one Y atom on a free-standing trigonal-prismatic (1H) MoSe2 monolayer with two adjacent Se top-bottom pairs missing by r²SCAN+rVV10 (remark: not checked against measurements; the highest hop lies on one face, not in the crossing; leaving the opening costs more) => energy barrier for passing through the monolayer from its lowest-energy site 0.96 eV
one Zr atom on free-standing monolayer 1H-MoTe2 with one Mo vacancy by HSE06+rVV10 on r²SCAN+rVV10 geometries (remark: not checked against measurements; leaving the opening costs more) => energy barrier for passing through the monolayer from its lowest-energy site 6.56 eV
one Ta atom on free-standing pristine monolayer 1H-MoS2, at 6% biaxial tension by RPBE on r²SCAN+rVV10 geometries (remark: not checked against measurements; the top is a crossing of two electronic states) => energy barrier for passing through the monolayer from its lowest-energy site 1.51 eV